Computed values

Q: What does r2SCAN+rVV10 give for a gain peak (mostly the O-H stretch of weakly hydrogen-bonded OH bonded to Si; the lower in wavenumber of 2 such) in the infrared difference spectrum (after less before, reacting groups only, field normal to the surface, 20 cm-1 line width) of the step O-MoCl4* + BEt3 → O-MoEtCl3* + BEt2Cl (earlier: MoCl5 binds at O-H and loses Cl as HCl) on SiO₂(101) (α-cristobalite, 4.9 single silanols/nm²) (computational cell 1.6 nm² in area) (remark: not checked against measurements; the product may have lower forms)?
A: The ΔI_IR gained per cell (equal-height single line) is 52 km/mol.